rigid-ion Morse (force field) predicts that MgZnO2 (R3m) (+2.4% uniaxial strain along [11-20]) has an energy relative to the unstrained structure of 1.682 meV/atom and an axial stress under uniaxial loading (tensile positive) of 1.804 GPa.

LDA predicts that SnSiO4 (Cmmm) (+0.8% biaxial strain in the (001) plane) has an energy relative to the unstrained structure of 1.669 meV/atom and an average in-plane normal stress (+ tensile, − compressive) of 3.295 GPa.

SevenNet-l3i5 (machine-learned potential) predicts that InAl2P2As (P3m1) (+2.25% shear strain between [1-100] and [11-20]) has an energy relative to the unstrained structure of 1.318 meV/atom and a σ_shear of 0.804 GPa.

EAM (force field) gives Cu3Au5 (I4/mmm) (-1.6% uniaxial strain along [110]) an energy relative to the unstrained structure of 0.778 meV/atom and an axial stress under uniaxial loading (tensile positive) of -1.065 GPa.

r2SCAN+rVV10 predicts that hexagonal MoSeTe (P-6m2) (strained +3% in shear between [11-20] and [0001]) has an energy relative to the unstrained structure of 1.075 meV/atom and a σ_shear of 0.484 GPa.

LDA predicts that MgCdZnO3 (Cm) (+3% uniaxial strain along [001]) has an energy relative to the unstrained structure of 1.667 meV/atom and an axial stress under uniaxial loading (tensile positive) of 1.499 GPa.

PBE predicts that cubic MgZnAl4O8 (F-43m) (under biaxial strain of +0.75% in the (001) plane) has an energy relative to the unstrained structure of 0.764 meV/atom and an average in-plane normal stress (+ tensile, − compressive) of 1.848 GPa.

PBE predicts that monoclinic GeSi2O6 (C2) (under biaxial strain of +1.5% in the (001) plane) has an energy relative to the unstrained structure of 1.123 meV/atom and an average in-plane normal stress (+ tensile, − compressive) of 1.137 GPa.

EAM (force field) predicts that rhombohedral WMo (R3) (-0.5% [1-100] uniaxial strain) has an energy relative to the unstrained structure of 0.385 meV/atom and an axial stress under uniaxial loading (tensile positive) of -1.493 GPa.

PBEsol gives In5Sn (R32) (+1% biaxial strain in the (0001) plane) (remark: doubtful) an energy relative to the unstrained structure of 0.535 meV/atom.

MACE-MPA-0 (machine-learned potential) gives TiVO4 (P-421m) (+3% biaxial strain in the (100) plane) an energy relative to the unstrained structure of 16.85 meV/atom and an average in-plane normal stress (+ tensile, − compressive) of 8.650 GPa.

PET-OMat-S (machine-learned potential) gives tetragonal EuBi2O4Br (P4/mmm) ((001)-plane biaxial strain: +2.4%, cell clamped out of plane) an energy relative to the unstrained structure of 13.60 meV/atom and an average in-plane normal stress (+ tensile, − compressive) of 4.607 GPa.